DFT results

- LiNa₃O₆Sn₂ [#12]: r²SCAN magnetization M 0.0 μB per atom
- gamma-GaSe [R3m]: rev-vdW-DF2 magnetization M 0.0 μB per atom
- Cu₂MnSe₈Ti₃ [#166]: r²SCAN magnetization M 0.4 μB per atom
- As₈BrIn₂₃MnSe₂₃ [#8]: r2SCAN+rVV10 (remark: the magnetic order is undecided) magnetization M 0.0 μB per atom
- HgAl [P4/nmm]: r²SCAN magnetization M 0.0 μB per atom
- CsAg7Bi8F32 [Immm]: r2SCAN0 magnetization M 0.0 μB per atom
- KO₆ThTiY [#129]: r2SCAN+rVV10 magnetization M 0.0 μB per atom
- GaVO4 [P42/nmc]: r²SCAN magnetization M 0.0 μB per atom